Simulation summary

Formula, Space group, Case, Theory, Remark, Result
NiRuNbW, #47, -, r2SCAN, -, volume 14.3 Å^3/atom
ordered Zr1.5Ti1.5Te2, #38, uniaxially strained by -1% along [100], HSE06+D3(BJ), -, calculated band-gap energy 0.00 eV
AgInGa4Te4Se4, P-42m, -, evGW0@r2SCAN, -, calculated band-gap energy 1.43 eV
Ca6ZrSe8, Fm-3m, at 2 GPa, PBEsol, -, volume 25.3 Å^3/atom
rock-salt tin(II) telluride, #225, uniaxially strained by -0.75% along [001], LDA, doubtful, min. optical phonon freq. at Γ (imag. as negative) 21.92 cm-1
ScVO4, Cmcm, -, LDA, -, mean electronic dielectric constant ε_∞ 4.535; long-wavelength refractive index n_∞ averaged over polarisation directions 2.130
AlLaZnIn2, I4mm, -, AM05, -, formation energy -0.38 eV per atom
Pd2P4SO11, #3, -, HSE06, doubtful, electron effective mass 4.77 mₑ